Calculations on CeScS3 [Cmcm] with r2SCAN meta-GGA yield an electrons per atom (filled shells, Ce 5d) of 1.8, an electrons per atom (filled shells, Ce 4f) of 1.2, a band centre from the Fermi level (filled shells, Ce 4f) of -0.39 eV, an electrons per atom (filled shells, Sc 3d) of 1.6, an electrons per atom (filled shells, S 3p) of 4.7 and a band centre from the Fermi level (filled shells, S 3p) of -3.23 eV. With r2SCAN meta-GGA, we obtain for YAu6Ga [C2/m] an electrons per atom (filled shells, Y 4d) of 2.2, a band centre from the Fermi level (filled shells, Y 4d) of -3.48 eV, an electrons per atom (filled shells, Au 5d) of 9.7, a band centre from the Fermi level (filled shells, Au 5d) of -4.74 eV, an electrons per atom (filled shells, Ga 4s) of 1.4 and a band centre from the Fermi level (filled shells, Ga 4s) of -6.59 eV.